Computed values

At the mBEEF level, neutral interstitial Si in Ge9Si5 (Cm, No. 8) (supercell of 42 atoms, under silicon-rich conditions) (remark: doubtful: it includes the strain energy of another functional's geometry) shows a defect formation energy of 4.84 eV.
According to HSE06 hybrid DFT, a neutral N interstitial defect in CuPt3 (C2/m, No. 12) (supercell of 36 atoms, under platinum-rich conditions) (remark: doubtful: it includes the strain energy of another functional's geometry) has a defect formation energy of 2.39 eV.
According to HSE06 hybrid DFT, a neutral N interstitial defect in Mg6Pd5Sn (C2/m, No. 12) (24-atom cell, μ_i = μ_i(pure element)) (remark: doubtful: it includes the strain energy of another functional's geometry) has a defect formation energy of 1.18 eV.
According to DFT (PBEsol), a neutral Mg vacancy in Mg2Rh5NiB2 (P4/mbm) (40-atom cell, from the pure elements) has a defect formation energy of 3.21 eV.